Calculated properties

| Crystal | Space group | System | Method | Density of states N(E) averaged over approximately EF ± 0.2 eV [states/eV per atom] |
|---|---|---|---|---|
| Ba5Sr4Mg (101) | #123 | thickness t = 12.9 Å | r²SCAN+SOC | 1.502 |